According to PET-OMAD-S (machine-learned potential), Zr2TiSi2 (P4/mbm) has a bulk elastic modulus of 129 GPa.
At the PBEsol level, MoHf5N6 (#189) shows a bulk elastic modulus of 286 GPa.
At the r²SCAN level, Sn11Ba4Ge (#44) shows a bulk elastic modulus of 39 GPa.
At the PET-OMAD-S (machine-learned potential) level, Rh9Sc2La (#12) (remark: doubtful: the cell is unstable against strain in DFT) shows a bulk elastic modulus of 184 GPa.
At the PET-MAD-S 1.6 (machine-learned potential) level, Cu2HfSe2S (P21/m) shows a bulk elastic modulus of 49 GPa.
According to r²SCAN, Hg3MgCa2O6 (#12) has a bulk elastic modulus of 85 GPa.
According to PBEsol, GaAgSeSO8 (#8) (remark: doubtful: the cell is unstable against strain in DFT) has a bulk elastic modulus of 45 GPa.
According to MACE-MPA-0 (machine-learned potential), Ga2InRhSc4 (#166) has a bulk elastic modulus of 74 GPa.
At the PBEsol level, LaScZrPt2 (F222) shows a bulk elastic modulus of 114 GPa.
At the MACE-MPA-0 (machine-learned potential) level, MgCa3O4 (#65) shows a bulk elastic modulus of 111 GPa.
At the PET-OMat-S (machine-learned potential) level, Ni6Pt (#166) shows a bulk elastic modulus of 209 GPa.
According to PET-OMat-S (machine-learned potential), IrV2C (#194) has a bulk elastic modulus of 263 GPa.
In experiments on MgF2 (P42/mnm), the bulk modulus is 102 GPa (298 K). According to HSE06, tetragonal MgF2 has a bulk elastic modulus of 101 GPa.
According to PET-MAD-S 1.6 (machine-learned potential), MoTaTi4Zr2Ge4 (#107) has a bulk elastic modulus of 134 GPa.
According to PET-OMat-S (machine-learned potential), Al4RhIr2Ca (#166) has a bulk elastic modulus of 92 GPa.
At the PBEsol level, AlAg2BO4 (#82) shows a bulk elastic modulus of 159 GPa.